{"formula": "Lu2O12Pb2W2Zn", "sg": "R-3", "xc": "MACE-MPA-0+D3(BJ) (machine-learned potential)", "elastic tensor component C44 [GPa]": 60.77, "Poisson's ratio (Voigt–Reuss–Hill average)": 0.324, "vL (polycrystal) [km/s]": 4.440, "polycrystalline transverse sound velocity [km/s]": 2.267, "Debye temperature from elastic constants [K]": 324.5}